zinc telluride (F-43m) was studied in PBEsol+D3(BJ), where its calculated bandgap equals 1.4 eV. Experimentally, it has a band gap of 2.26 eV (cubic, 300 K).

cinnabar (mercury sulfide) (P3221) was studied in r2SCAN, where its a equals 4.272 Å and its c-axis lattice parameter equals 9.654 Å. Experimentally, it has a = 4.149, c = 9.495 Å (α, cinnabar).

A (11-20)-oriented slab of AlAs3GaIn (around 8 Å in thickness, indices relative to the ordered structure's axes, outermost As exchanged for N) was studied in PBE, where its calculated bandgap equals 1.0 eV.

Au9HgSn2(100) (C2) (d_slab = 4.4 Å) was studied in PBE+D3(BJ) (remark: doubtful), where its mean density of states in a window of roughly ±0.2 eV centred on EF equals 0.295 states/eV per atom.

Within PBE+D3(BJ), an ultrathin sheet of In3SSe2 (Cm) (layer count 1) is found to have an energy of cleavage of 0.3 J m-2.

MoS3TeW (Pm) was studied in rev-vdW-DF2, where its calculated min. direct gap equals 1.465 eV.

Within PBE, CoSbTa(110) (F-43m) (d_slab = 6.3 Å) is found to have a work function φ of 4.4 eV.

A neutral cadmium-on-tin antisite defect (Cd_Sn) (site 3 of 5) in CdS6Sn5 (Pm) (24-atom supercell, elemental reference states) was studied in optB86b-vdW (remark: doubtful: it includes the strain energy of another functional's geometry), where its formation energy equals 0.5 eV.

A neutral germanium monovacancy (V_Ge) (next to 1 Ge and 3 Sn) in ordered Sn0.25Ge0.75 (P63mc) (Ge-rich limit, 32-atom supercell) was studied in PET-OMAD-S (machine-learned potential), where its formation energy equals 1.3 eV.

CoO2Pd delafossite(11-20) (d_slab = 4.3 Å) was studied in PBE, where its mean density of states in a window of roughly ±0.2 eV centred on EF equals 0.888 states/eV per atom.

Within PBE, the (110) surface of ReTe2 (Pa-3) (9.2 Å film) is found to have a work function φ of 4.6 eV.

Within HSE06@PBE, PbSnTe2(110) (P4/mmm) (d_slab = 13.0 Å) is found to have an IP of 4.4 eV.